{"formula": "CH3C(CH2)N on θ-CuAl2(101), Al/Cu termination", "xc": "r2SCAN+rVV10//rev-vdW-DF2", "remark": "the same calculation in rev-vdW-DF2 missed its lab check", "formation energy (against CH4(g), NH3(g) and H2(g)) [eV]": 2.70}
{"formula": "HCOO adsorbed on the (111) face of iridium with an existing adlayer of 1.9 EtCp/nm²", "case": "surface cell area 1.61 nm²", "xc": "RPBE//rev-vdW-DF2", "remark": "the same calculation in rev-vdW-DF2 missed its lab check on clean surfaces", "formation energy (against H2O(g), CH4(g) and H2(g)) [eV]": 2.09}